First-principles data

CaCoSn (space group No. 129) by PBEsol → lattice constant a 4.367 Å, lattice constant c 6.780 Å, density 5.593 g/cm³, mean distance to the nearest neighbour 2.706 Å
Ti5Al2C2N (space group No. 166) by PET-OMat-S (machine-learned potential) → volume 13.0 Å³/atom